Simulation summary

Compound, Case, Functional, Remark, Initial-state O 1s binding-energy shift (relative to its element's mean in the defect-free film) [eV], Initial-state O 1s binding-energy shift (relative to the same atom without the defect) [eV]
a-InGaZnO4 cooled at a rate of 270 × 10¹² K/s, "O atom (bonded to 2 In and 1 Ga; 3.87 Å from the defect) at an O vacancy holding one H (charge -1; as H on metal; the missing O was bonded to 2 In, 1 Ga and 1 Zn; nearest metals In at 1.9 Å, Ga at 1.9 Å, Zn at 2.0 Å, In at 2.7 Å and Ga at 3.6 Å)", r²SCAN, "not checked against measurements; a learned potential made the glass; it may ionize in a larger cell; metals trap two of the electrons, and in HSE06 such forms are almost never as stable as charge +1; without the cell's charged background, about 0.2 eV higher per unit of positive charge; with the core hole its sign may differ", -0.47, -0.10